DFT results

HSE12s run on In4Pd5Hf (space group P4/mmm, #123), (110) surface plane, slab thickness = 9.4 Å finished: work function = 4.40 eV